First-principles data

r²SCAN+rVV10 run on NaSbSe2 (P63/mmc) finished: volume = 25.8 Å³ per atom
r²SCAN run on RbRuO4 (I41/a) finished: calculated least direct gap = 0.36 eV
r²SCAN run on KCrTi3O8 (Cm) finished: magnetic moment = 0.00 μB per atom
r²SCAN+rVV10 run on CsRb2TaTe5 (P1) finished: volume = 37.5 Å³ per atom
r²SCAN+U run on CsNa2MnO4 (I-42m) finished: magnetic moment = 0.00 μB per atom
r²SCAN+rVV10 run on CsCl-type ammonium chloride (P-43m) finished: formation energy = -0.71 eV per atom; vs measured: NH4Cl (sal ammoniac, Pm-3m): formation enthalpy -75.15 kcal/mol
r²SCAN run on Ta2W3N4 (P63/mmc) finished: magnetic moment = 0.00 μB per atom
r²SCAN run on Zr2Ir3Sn (R-3m) finished: formation energy = -0.65 eV per atom
r²SCAN+rVV10 run on Cs2RbScBr6 (Fm-3m) finished: magnetic moment = 0.00 μB per atom
r²SCAN run on gallium vanadate (C2/m) finished: volume = 11.3 Å³ per atom
r²SCAN run on Cs2NaLaAs2 (P-4m2) finished: volume = 37.0 Å³ per atom
HSE06 run on CsBaLaWO6 (F-43m) finished: calculated band gap = 3.92 eV
r²SCAN run on Na5CoO2S (P4/mmm) finished: largest atomic moment = 1.70 μB, magnetisation = 0.00 T, lead of parallel spins over the best other order = -9 meV per magnetic atom
PBE run on CsLi4Cl5 (P2/m) finished: magnetic moment = 0.00 μB per atom
r²SCAN+U run on NaMnB2O5 (C2/c) finished: density = 3.16 g/cm³, energy above competing phases = 11 meV/atom
PBE run on double perovskite Cs2NaMoCl6 finished: formation energy = -1.60 eV per atom